According to Stillinger-Weber (force field), ordered CdS₀.₄Se₀.₄Te₀.₂ in #44 has a lowest q = 0 optical phonon frequency ν_opt (minus sign if imaginary) of 60.18 cm-1. According to r2SCAN, the AlScYN₃(112̄0) surface in #156 (d_slab = 6.4 Å) (remark: doubtful: it includes the strain energy of another functional's geometry) has a surface energy γ of 2.0 J/m2. According to vdW-DF, WTaS₄ in #187 has a density of states N(E) averaged over approximately EF ± 0.4 eV of 0.335 states/eV per atom. According to PBE, a 2D form of CdI2-type hafnium(IV) sulfide (number of layers: 1) has a computed minimum direct band gap of 2.093 eV. At the PET-OMat-S (machine-learned potential) level, a Zr substitutional on Hf (site 3 of 5) in VHf₅C₂N₄ in #8 (substituted fraction x = 1/15) shows a substitution energy E_sub of 0.0 eV. According to PBEsol, a Ge substitutional on B in w-boron nitride (substituted fraction x = 1/18) has a substitution energy E_sub of 8.8 eV. According to PBEsol, the CsCNS(100) surface in #62 (d_slab = 12.3 Å) has an EA of 1.4 eV. According to r2SCAN, the ordered TaAs₀.₅P₀.₅(112̄0) surface in #187 (d_slab = 8.3 Å) has a surface energy γ of 2.4 J/m2. At the r2SCAN level, Al₄HfBa in #216 shows a density of states N(E) averaged over approximately EF ± 0.4 eV of 0.560 states/eV per atom. At the PBE level, Se substituting for As in SrCu4As2 in R-3m (1 in 8) shows a density of states N(E) averaged over approximately EF ± 0.4 eV of 0.221 states/eV per atom. According to PBE+D3(BJ), a sheet of 10H-PbI2 in P3m1 (1 layer) has a mean nearest-neighbour (NN) spacing of 3.245 angstrom, a thickness d from the bottommost to the topmost atom of 3.812 angstrom and a cell length a of 4.549 angstrom. At the PBEsol level, the Sn₂AgLi₂(001) surface in #141 (d_slab = 14.9 Å) shows a density of states N(E) averaged over approximately EF ± 0.2 eV of 0.426 states/eV per atom.